Calculated properties

According to PBEsol, the band of the antisymmetric C-H stretch of CH3 bonded to C (2 modes per cell) at the reacting site before the step O-Hf(NEtMe)(OH)2* + H2O → O-Hf(OH)3* + HNEtMe (earlier: Hf(NEtMe)4 binds at O-H and loses NEtMe as HNEtMe, then H2O replaces the grafted group's NEtMe with OH, releasing HNEtMe (twice)) on OH-terminated α-cristobalite SiO₂(101) with 4.9 single Si-OH groups per nm² (supercell cross-section 1.6 nm²) (remark: such values missed their lab check in r2SCAN+rVV10) has an intensity-weighted centroid of the harmonic frequencies of 3034 cm⁻¹.

At the rev-vdW-DF2 level, the band of the antisymmetric C-H stretch of CH2 bonded to Al and C (mixed with the antisymmetric C-H stretch of CH3 bonded to C; one mode per cell) at the reacting site after the step O-H* + AlEt3 → O-AlEt2* + C2H6 on hydroxylated (1̄11) face of monoclinic-phase HfO₂ with singly coordinated OH at 2.3 nm⁻² and bridging OH at 2.3 nm⁻² (supercell cross-section 1.3 nm²) (remark: such values missed their lab check in r2SCAN+rVV10; the product may have lower forms) shows a harmonic vibrational wavenumber ν̃ of 2931 cm⁻¹.

According to rev-vdW-DF2, the band of the bend of SiH bonded to three Si (4 modes per cell) beside the reacting site before the step SiH3CH3(g) → SiH3* + CH3* (at two bonded surface atoms (bare Si and bare Si)) on Si(110) slab with H atoms on the remaining surface sites (supercell cross-section 1.3 nm²) has an intensity-weighted centroid of the harmonic frequencies of 607 cm⁻¹.